First-principles data

Formula	Case	Theory	Remark	Largest H-Sn-H angle [degrees]
gaseous SnH3Et⁻	doublet, anion of: ethyltrihydridotin	ωB97X-D3(BJ)	the ion is at best metastable	165
gaseous SnH3Me⁻	doublet, anion of: trihydrido(methyl)tin	ωB97X-D3(BJ)	the ion is at best metastable	165
gaseous SnH3(vinyl)⁻	doublet, anion of: trihydrido(vinyl)tin	ωB97X-D3(BJ)	the ion is at best metastable	103